DFT results

Task: estimate the LAK ΔSCF on r2SCAN geometries result for a Ga atom (neighbours O at 1.82, 1.83 and 1.86 Å; H at 1.64 Å; nearest metal Ga at 3.01 Å; 1.64 Å from the defect) at an O vacancy holding two H (charge +2; as one H on metal and a hydroxyl; the missing O was bonded to 1 In and 2 Ga; nearest metals Ga at 1.9 Å, In at 1.9 Å, Ga at 3.1 Å, Ga at 3.2 Å and Ga at 3.6 Å) in amorphous InGaZnO_x (In/Ga/Zn molar ratio 2/3/1) (remark: not checked against measurements; a learned potential made the glass; includes a lasting rearrangement of the glass; without the cell's charged background, about 0.2 eV higher per unit of positive charge).
Answer: Ga 2p binding energy relative to the average for gallium in the defect-free film 0.33 eV

Task: estimate the RPBE result for Co substituting for W at the coincidence interface of tetragonal WSi2(110) with Ti-terminated TiN(111) (one solute atom per 0.71 nm², matched at 4:9 surface cells, rotated by 0.2°, TiN strained by 1.2% and 0.4%) (remark: not checked against measurements; an idealized interface, with no sites tried inside the TiN).
Answer: segregation energy at the most stable site, relative to a substitutional site in bulk WSi2 (negative = favorable segregation) -1.94 eV

Q: What does rev-vdW-DF2 give for the band of the antisymmetric Ga-N stretch of N bonded to three Ga and Hf (mixed with the symmetric Hf-N stretch of N bonded to three Ga and Hf; the highest in wavenumber of 3 such; one mode per cell) at the reacting site after the step Hf(NMe2)4 → Hf(NMe2)3* + NMe2* on clean GaN(10-10) (1.0 nm² cell) (remark: not checked against measurements; the product may have lower forms)?
A: The IR intensity per cell with the field normal to the surface is 32 km/mol.

Task: estimate the one-shot HSE06 on r2SCAN+rVV10 orbitals and geometries result for a substrate-free ZrO2 film 6 cation layers thick, cut parallel to the (001) plane of the monoclinic P21/c crystal (2×1 cell, bare, doped with 1 La for Zr and 1 interstitial H per 54 Å² cell, dopants in the outermost cation layer) (remark: not checked against measurements; the k-mesh can miss a band edge).
Answer: ionization energy of the surface near the dopants 7.78 eV, VBM depth below the far-side vacuum level 8.84 eV, surface electron affinity on the side of the slab closer to the dopants 2.30 eV, far-side electron affinity 3.36 eV and computed band gap (counting any surface states) 5.48 eV

Q: What does r2SCAN+rVV10 give for a C atom (in C5HF6O2; bonded to H and 2 C) of reacted hexafluoroacetylacetone (enol) (split into C5HF6O2 (on Hf) and H (on O)) on HfO2(001) (monoclinic, fluorinated, bridging F: 7.6 nm⁻²) (coverage 0.95 per nm²) (remark: one of several forms of this termination; the surface is metastable, as it has a lower form; other products may be lower)?
A: The d(C–H) is 1.08 Å, the shortest C–C bond is 1.39 Å, the largest bonded C–C distance is 1.40 Å and the z coordinate relative to the highest non-hydrogen atom of the slab without adsorbate is 2.5 Å.

Task: estimate the HISS result for Ga vacancy (V_Ga) near the heterojunction of pseudomorphic Al0.5Ga0.5N with GaN(0001) (6.2 Å into the GaN from interface 1, the Ga face, (0001), of GaN against Al0.5Ga0.5N, at a site bonded to 4 N, Fermi level at the VBM of GaN, against α-Ga) (remark: one site in one model; a hybrid's energy for a metal is a doubtful reference; not checked against measurements).
Answer: formation energy (q = 0) 7.98 eV, formation energy (q = -1) 9.78 eV, formation energy (q = -2) 12.06 eV and formation energy (q = -3) 14.76 eV

Q: What does HSE give for a Si vacancy with added H near the interface of HfO2/SiO2 on Si(001) (3.0 Å into the Si from interface 1, the upper (001) face of Si against SiO2) (remark: one site in one model)?
A: The spin-only total magnetic moment of the supercell, charge state 0 is 1 μB, the closest-neighbor bond length of the H atom, to Si, charge state 0 is 1.488 Å, the IAO charge of the H atom, charge state 0 is -0.09 e and the Hirshfeld spin moment of the Si atom carrying the most spin, charge state 0 is 0.48 μB.

Task: estimate the r2SCAN molecular dynamics result for one impact of a neutral 25 eV Ar atom on WS2 (monolayer) (incident along the normal, aimed at a point 0.1 Å from the highest W atom, on a line that passes 1.77 Å from S at the top and 1.80 Å from S at the top, slab at 0 K, depths below the host's highest atom, negative above it) (remark: one trajectory, not a mean).
Answer: E_kin of the slab at 1.2 fs 0.00 eV, E_kin of the slab at 7.1 fs 0.00 eV, E_kin of the slab at 13.1 fs 0.01 eV, E_kin of the slab at 19.4 fs 0.22 eV, E_kin of the slab at 27.1 fs 2.21 eV and E_kin of the slab at 38.6 fs 6.45 eV

Q: What does r2SCAN ΔSCF on r2SCAN+rVV10 geometries give for a Ru atom (bonded to 9 C, and to Ge of the surface) of intact adsorbed RuCp2 on Ge(100)-p(2×2) (clean, buckled dimers) (coverage 0.78 per nm²) (remark: not checked against measurements; partly dissociated, with a bond stretched by over 18%; less sure for a transition metal in a compound)?
A: The core-level Ru 3d5/2 binding-energy shift (relative to Ru bonded to 10 C in gaseous RuCp2) is -0.34 eV, the initial-state part of the Ru 3d5/2 shift (relative to Ru bonded to 10 C in gaseous RuCp2) is 1.67 eV and the final-state (screening) part of the Ru 3d5/2 shift (relative to Ru bonded to 10 C in gaseous RuCp2) is -2.01 eV.

Task: estimate the PBEsol on r2SCAN geometries result for Ta on Ir's site in IrSi in Pnma (rich limits set by the pure elements or spontaneous vacancies, ignoring other compounds) (remark: not checked against measurements).
Answer: defect formation energy of dissolved Ta, Ir-rich chemical potentials, bulk Ta reference 0.83 eV and defect formation energy of dissolved Ta, Si-rich chemical potentials, bulk Ta reference -0.62 eV

Q: What does r²SCAN give for C replacing O neighboring Li at an interstitial site in α-quartz SiO2 in No. 154 (in its lowest form at each charge) (remark: not checked against measurements)?
A: The defect relaxation volume in charge state -1 at EF = E_VBM is 14.4 Å3, the ΔV_rel (q = -1, EF = EC) is -0.5 Å3, the ∂E^f/∂ε_biax, (001) plane, tensile ε > 0, q = -1, EF = VBM is -59 meV/%, the lowest slope of formation energy vs. tensile strain among defect orientations, uniaxial stress along [100], charge -1, Fermi level at the valence band maximum is -51 meV/% and the formation energy change per unit tensile strain under [100] uniaxial stress, highest value over orientations, q = -1, EF at the valence band maximum is -8 meV/%.

Task: estimate the r2SCAN+rVV10 result for the band of the bend of OH bonded to Ga and In (the highest in wavenumber of 3 such; one mode per cell) at the reacting site before the step O-H* + O-SiH2(NEt2)* → (O)2SiH2* + HNEt2 (earlier: SiH2(NEt2)2 binds at O-H and loses NEt2 as HNEt2) on OH-terminated amorphous InGaZnO4 (6.9 OH nm⁻²) (1.2 nm² cell) (remark: one small patch, and a learned potential made the glass).
Answer: weight of the assigned motion in the band 65 %

Q: What does rev-vdW-DF2 give for the reaction Mo(N(CH3)2)4(g) + 2 CH3CH2I(g) → Mo(s) + HN(CH3)2(g) + 2 CH2CHI(g) + 2 C2H6(g) + 2 CH2NH(g) + NH3(g) (remark: this method missed its lab check, putting depositions too far uphill)?
A: The reaction energy (electronic) is 2.21 eV, the thermodynamic driving force as ΔG of reaction at 200 °C, each gas at 1 bar is -1.81 eV, the thermodynamic driving force as ΔG of reaction at 300 °C, each gas at 1 bar is -2.58 eV and the thermodynamic driving force as ΔG of reaction at 400 °C, each gas at 1 bar is -3.34 eV.

Q: What does HSE06-D3(BJ)//r2SCAN+rVV10 give for the etch step (*N)2SiF2 + HF(g) + H2O(g) → (*N)SiF3 + *NH + H2O(g) (HF breaking the Si-N back bond, with H2O as the proton's relay; once the site has reacted with 1 HF) on β-Si3N4(10-10) with surface group densities of 4.5 nm⁻² for NH2 and 4.5 nm⁻² for NH (1.32 nm² cell)?
A: The E_LUMO of the reacted slab (E_vac = 0, any gas product removed) is -0.95 eV.

Task: estimate the optB88-vdW//rev-vdW-DF2 result for the splitting of cyclo[CH(O)CH2CH2CHCHCH2CH2CH] into cycloocta-1,5-diene and atomic oxygen on iridium (100) (all species adsorbed) (cod: 1,5-cyclooctadiene) (remark: the same calculation in rev-vdW-DF2 missed its lab check).
Answer: intrinsic activation energy of the surface step, from the adsorbed reactant 0.64 eV

Task: estimate the RPBE + Boltzmann transport result for intermetallic LiIr3 in No. 44 (remark: the same calculation in r2SCAN missed its lab check).
Answer: phonon-limited electrical resistivity along a at 373 K 13.4 micro-ohm cm, phonon-limited electrical resistivity along b at 373 K 34.1 micro-ohm cm, c-axis phonon-limited resistivity at 373 K 24.7 micro-ohm cm and phonon-limited electrical resistivity at 373 K, averaged over directions 20.8 micro-ohm cm